Task: estimate the PBEsol result for NaAcPb2Se3S (#44).
Answer: m_e* 0.30 m_0